Simulation summary

GAM gives chalcopyrite AgInSe2 (No. 122) (uniaxial strain ε = -3% along [110]) an energy relative to the unstrained structure of 3.404 meV per atom and a uniaxial stress (tension positive) of -1.133 GPa.

GGA-PBEsol predicts that NbW2MoC4 (Cmm2) has a θ_D^el of 661.0 K.

PBEsol+DMFT predicts that Sr2MnSeO6 (No. 87) (remark: not the ground state) has a maximum PM-phase persistent d-shell moment of 3.173 μB and a largest instantaneous d-shell moment m_inst of 3.370 μB.

BEEF-vdW gives MgZr2Al (No. 123) a formation enthalpy of -0.22 eV atom⁻¹.